MnFeSi2(1 0 -2) surface [P2_1] | r2SCAN | surface energy γ: 1.91 J/m²